[DFT (r2SCAN)] Na3LiZn2Ge2Se8 [P1]: G_VRH = 10.55 GPa, aggregate Young's modulus Y (VRH) = 28.49 GPa, Γ-point frequency of the computational cell's topmost phonon branch = 324.3 cm⁻¹, ν_VRH = 0.350, polycrystalline longitudinal sound velocity = 3.444 km/s, shear sound speed (polycrystalline) = 1.652 km/s
[PET-MAD-S 1.6 (machine-learned potential)] Al2LaPtGa [I4mm]: G_VRH = 38.31 GPa, aggregate Young's modulus Y (VRH) = 98.94 GPa, elastic stiffness constant C11 = 124.7 GPa, elastic stiffness constant C12 = 38.57 GPa, elastic stiffness constant C13 = 65.03 GPa, elastic stiffness constant C33 = 130.9 GPa
[PET-OMAD-S (machine-learned potential)] YCuS2 [P2/m]: G_VRH = 37.18 GPa, aggregate Young's modulus Y (VRH) = 95.24 GPa, ν_VRH = 0.281, polycrystalline longitudinal sound velocity = 5.166 km/s, shear sound speed (polycrystalline) = 2.852 km/s, Debye temperature ΘD from the average sound velocity = 350.5 K
[DFT (PBEsol)] AlInB2PAs3 [Cm]: G_VRH = 51.24 GPa, aggregate Young's modulus Y (VRH) = 129.1 GPa, Γ-point frequency of the computational cell's topmost phonon branch = 620.5 cm⁻¹, ν_VRH = 0.259, Vickers hardness HV from an empirical formula = 7.737 GPa, polycrystalline longitudinal sound velocity = 5.753 km/s